MoV2N3 (R32, #155), lattice fixed to that of Ta2MoN3 / r2SCAN meta-GGA / average nearest-neighbour interatomic distance: 2.191 Å / mean bond length between the V site and its 6 nearest neighbours: 2.207 Å
Mg2Cd4ZnS7 (R3m) / GGA-PBEsol / bulk modulus K: 62 GPa
Ir2Ti2Ca (I4/mmm, #139), at 7.5 GPa / GGA-PBEsol / electronic density of states near the Fermi level (within about 0.2 eV): 0.778 states/eV per atom
AlLuBr5Cl (P1, #1) / DFT-LDA (remark: doubtful) / orientationally averaged effective hole mass (harmonic average): 1.721 m₀
L12 Rh3Nb / HSE06 hybrid DFT / heat of formation: -0.71 eV per atom
MoCa2SeO8 (I-4, #82) / GGA-PBEsol / V/N: 12.6 Å^3/atom
CuAgBaAs2 (I-4m2, #119) / GGA-PBEsol / V/N: 21.1 Å^3/atom
GaCo3 (Fm-3m, #225) / GGA-PBEsol (remark: doubtful) / electronic density of states near the Fermi level (within about 0.2 eV): 1.198 states/eV per atom / mean Fermi speed: 2.227 10⁵ m/s / spin polarization P close to the Fermi level: -64.44 % / maximum local spin moment: 1.696 μB
Mg2CaBN3 (P63/mmc) / GGA-PBEsol / lowest optical phonon frequency at Γ (imaginary shown as negative): 44.07 1/cm
Ni2PtAl3 (Cmmm), on the lattice of Ni2CuAl3 / EAM (force field) (remark: without LO-TO splitting) / highest-frequency Γ mode without LO–TO splitting: 317 1/cm
Hg2Mg2Te3Se (Fmm2, #42) / HSE06 hybrid DFT / ρ: 5.779 g cm⁻³ / average nearest-neighbour interatomic distance: 2.700 Å / unit-cell parameter a: 9.079 Å / b: 9.109 Å / unit-cell parameter c: 12.67 Å / average distance from Te to its 4 nearest neighbors: 2.812 Å
W2ScB6 (P6/mmm, #191) / PET-OMat-S (machine-learned potential) / lowest optical phonon frequency at Γ (imaginary shown as negative): 118.7 1/cm
TiCsO6Cl (P312, #149), -2.4% isotropic strain within the (0001) plane / HSE06 hybrid DFT / theoretical electronic band gap: 3.05 eV
In3P2Sb (Cm, #8) / GGA-PBEsol / V/N: 28.2 Å^3/atom
Y2Pd2Ge (Immm), on the lattice of La2Pd2Ge / r2SCAN meta-GGA / electronic density of states near the Fermi level (within about 0.2 eV): 0.507 states/eV per atom / polarization-averaged intraband plasma energy: 3.194 eV / bulk resistivity × MFP, directional mean: 22.98 10⁻¹⁶ Ω m²
Ag3CuTl4S4 (I-42m, #121) / HSE06 hybrid DFT (remark: doubtful: it includes the strain energy of another functional's geometry) / mixing energy relative to TlCuS and TlAgS in the P4/nmm structure: 15.14 meV/atom